Calculated properties

* ordered In0.8Al0.2P0.2As0.8 (space group No. 8): PET-OMAD-S (machine-learned potential) ΘD (elastic) 256.1 K